Simulation summary

compound; symmetry; system; theory; result; expt.
BaTa2O6; P-31m; -; B3LYP; computed band-gap energy 6.20 eV; BaTa2O6 (orthorhombic): band gap = 4.1 eV
K2SiAs2; Ibam; -; r2SCAN+rVV10; "theoretical density 2.94 g cm⁻³; signed distance to the hull of all other phases (positive above) -85 meV atom⁻¹; crystal binding energy relative to isolated atoms 3.14 eV atom⁻¹"; -
WIr31; Pm-3m; no spin; r²SCAN; volume 14.2 Å³ per atom; -
V2AlC MAX phase; P6_3/mmc; element: O; r²SCAN; "mean oxygen binding energy at interstitial sites 4.40 eV; volume expansion upon O insertion 25.9 %"; -
Cu2ScO4; C2/c; neutral O vacancy (V_O); r²SCAN; change in total supercell magnetisation on introducing a vacancy 0.00 Bohr magnetons; -
NiPdSi; P-62m; (11-21) surface; RPBE; "DFT-RPBE adsorption energy E_ads of H -0.50 eV; DFT-RPBE adsorption energy E_ads of S -1.33 eV; ΔE_H* − ΔE_S* (RPBE) 0.84 eV"; -
MgCd2Te3; Cc; -; r2SCANh; computed band-gap energy 2.27 eV; -
SrSI; C2/m; S-on-I antisite defect (S_I); the study of a defect (r2SCAN+rVV10, against HSE06's band edges, with one trapped carrier's self-interaction removed); defect formation energy for a midgap Fermi level, minimized over the allowed atomic chemical potentials 0.60 eV; -